Crystal  Space group  Case  Functional  Remark  Maximum local spin moment [Bohr magnetons]
GaFe3O6  R3, rhombohedral  biaxial ε∥ = -0.5%, (0001) plane  GGA-PBEsol  -  3.972
olivine lithium iron arsenate  Pnma, orthorhombic  -  rSCAN  not the ground state  3.659
VCrFeO6  P4_2nm, tetragonal  -  r²SCAN  -  4.030
TlV3O7  P2_1/m, monoclinic  -  PBE+U  -  1.100